Computed values

r2SCAN+rVV10 gives PbU2O4Cl4 [P2_1/m] a density ρ of 6.17 g cm⁻³, a decomposition energy ΔEd (compound minus competing phases) of 22 meV per atom and an E_coh of 5.52 eV/atom.

r2SCAN+rVV10 predicts that Ca4PbO5 [P2_1/m] has a density ρ of 5.08 g cm⁻³, a decomposition energy ΔEd (compound minus competing phases) of 39 meV per atom and an E_coh of 5.46 eV/atom.

r2SCAN+rVV10 predicts that SiClF3 [P21] has a density ρ of 2.28 g cm⁻³, a decomposition energy ΔEd (compound minus competing phases) of 9 meV per atom and an E_coh of 4.67 eV/atom.

r2SCAN+rVV10 predicts that LiH5TeO6 [P21] has a density ρ of 3.65 g cm⁻³, a decomposition energy ΔEd (compound minus competing phases) of 14 meV per atom and an E_coh of 3.77 eV/atom.

r2SCAN gives CsRbFe2O4 [I-4] a density ρ of 4.64 g cm⁻³ and an E_coh of 4.55 eV/atom.

r2SCAN+rVV10 gives Hf5AlTe2 [I4/mcm] a density ρ of 11.93 g cm⁻³, a decomposition energy ΔEd (compound minus competing phases) of 52 meV per atom, an E_coh of 5.79 eV/atom and a DOS at EF of 0.78 per eV per atom.

r2SCAN+U gives BaFe2O4 [Ama2] a density ρ of 4.58 g cm⁻³. As measured, BaFe2O4 (hexagonal, P63/mmc) has a density of 4.78 g/cm³ (298 K, X-ray).

r2SCAN+rVV10 gives TiOSe [Pmmn] a density ρ of 4.60 g cm⁻³, a decomposition energy ΔEd (compound minus competing phases) of 85 meV per atom and an E_coh of 5.75 eV/atom.

r2SCAN+U predicts that CrICl2 [C2/m] has a density ρ of 3.69 g cm⁻³ and a decomposition energy ΔEd (compound minus competing phases) of 8 meV per atom.

r2SCAN predicts that MnFeF6 [C2/c] has a density ρ of 2.72 g cm⁻³, a decomposition energy ΔEd (compound minus competing phases) of 45 meV per atom and an E_coh of 4.33 eV/atom.

optB86b-vdW predicts that BaSn2Cl6 [C2/m] has a density ρ of 3.65 g cm⁻³ and a decomposition energy ΔEd (compound minus competing phases) of 62 meV per atom.

r2SCAN+D4 gives CH3BF2 [P2_1/m] a density ρ of 1.47 g cm⁻³ and a decomposition energy ΔEd (compound minus competing phases) of 4 meV per atom.

r2SCAN+rVV10 gives K35PtF39 [P4/m] a density ρ of 2.65 g cm⁻³, a decomposition energy ΔEd (compound minus competing phases) of 30 meV per atom and an E_coh of 3.84 eV/atom.

r2SCAN gives A-type Pr2O3 [P-3m1] a density ρ of 6.88 g cm⁻³ and a decomposition energy ΔEd (compound minus competing phases) of -446 meV per atom. In the lab, Pr2O3 (P-3m1) shows a density of 7.07 g/cm³ (hexagonal).

r2SCAN predicts that Li5NdCu2 [Cmcm] has a density ρ of 3.27 g cm⁻³, a decomposition energy ΔEd (compound minus competing phases) of 30 meV per atom and a DOS at EF of 0.52 per eV per atom.

r2SCAN+rVV10 gives WO2Cl2 [Pnma] a density ρ of 4.62 g cm⁻³, a decomposition energy ΔEd (compound minus competing phases) of -18 meV per atom and an E_coh of 5.16 eV/atom. In experiments on WO2Cl2 (orthorhombic), the density is 4.67 g/cm³ (298 K).